Computed values

interstitial H at the (10 6̄ 4̄ 1)/(8 6̄ 2̄ 9̄) asymmetric grain boundary (70°) of hcp Ru, site at rank 58 of 112 in descending stability according to a machine-learned interatomic potential, solute atoms per area 0.99 nm⁻²; LAK + Landauer transport (remark: the same calculation in r2SCAN missed its lab check on pure metals' clean boundaries; it moved off that site as it relaxed); change in specific resistance relative to the clean grain boundary 0.008 fΩ m²; specific resistance (resistance × area) 0.773 fΩ m²; mean electron reflection probability for incidence from the (10 6̄ 4̄ 1) grain 52.1 %; mean electron reflection probability for incidence from the (8 6̄ 2̄ 9̄) grain 57.9 %; Landauer conductance per unit cross-sectional area 0.7111 ×10¹⁵ S/m²
chlorine at the symmetric [1̄11] tilt boundary Σ7 (321) of fcc copper, replacing Cu, 4.18 solute atoms per nm²; PBEsol + Landauer transport (remark: the same calculation in r2SCAN missed its lab check on pure metals' clean boundaries; the solute changed the boundary's structure; may not be converged); change in specific resistance relative to the clean grain boundary 0.85 fΩ m²; specific resistance (resistance × area) 1.01 fΩ m²; ⟨R⟩, average electron reflection probability 53.5 %; Landauer conductance per unit cross-sectional area 0.5324 ×10¹⁵ S/m²
Al at the grain boundary of a Σ7 (321)[1̄11] symmetric tilt bicrystal of bcc Mo, replacing Mo, 1.08 solute atoms per nm²; r2SCAN + Landauer transport (remark: this method missed its lab check on pure metals' clean boundaries; may not be converged); change in specific resistance relative to the clean grain boundary 0.105 fΩ m²; specific resistance (resistance × area) 0.871 fΩ m²; ⟨R⟩, average electron reflection probability 50.9 %; Landauer conductance per unit cross-sectional area 0.5847 ×10¹⁵ S/m²
MnP-type NiSi (110) twin boundary with W in place of Si, solute concentration per unit boundary area: 1.47 nm⁻²; PBEsol + Landauer transport (remark: the same calculation in r2SCAN missed its lab check on pure metals' clean boundaries; may not be converged); change in specific resistance relative to the clean grain boundary 0.38 fΩ m²; specific resistance (resistance × area) 1.53 fΩ m²; ⟨R⟩, average electron reflection probability 48.5 %; Landauer conductance per unit cross-sectional area 0.3178 ×10¹⁵ S/m²
Co at the Σ11 (113)[11̄0] STGB in fcc Rh, replacing Rh, 8.35 solute atoms per nm²; LDA + Landauer transport (remark: the same calculation in r2SCAN missed its lab check on pure metals' clean boundaries; what a magnetic solute adds depends strongly on the functional; may not be converged); change in specific resistance relative to the clean grain boundary 0.129 fΩ m²; specific resistance (resistance × area) 0.329 fΩ m²; ⟨R⟩, average electron reflection probability 43.6 %; Landauer conductance per unit cross-sectional area 1.324 ×10¹⁵ S/m²
Sn substituting for Ru at the Σ5 (310)[001] symmetric tilt grain boundary in CsCl-type RuAl, 1.18 solute atoms per nm²; PBEsol + Landauer transport (remark: the same calculation in r2SCAN missed its lab check on pure metals' clean boundaries; may not be converged); change in specific resistance relative to the clean grain boundary -0.020 fΩ m²; specific resistance (resistance × area) 2.23 fΩ m²; ⟨R⟩, average electron reflection probability 74.5 %; Landauer conductance per unit cross-sectional area 0.3345 ×10¹⁵ S/m²
Zn-on-Al substitutional defect at a CsCl-type NiAl Σ5 (310)[001] symmetric tilt CSL boundary, solute concentration per unit boundary area: 3.86 nm⁻²; r2SCAN + Landauer transport (remark: this method missed its lab check on pure metals' clean boundaries; may not be converged); change in specific resistance relative to the clean grain boundary -0.035 fΩ m²; specific resistance (resistance × area) 0.540 fΩ m²; ⟨R⟩, average electron reflection probability 35.1 %; Landauer conductance per unit cross-sectional area 0.6499 ×10¹⁵ S/m²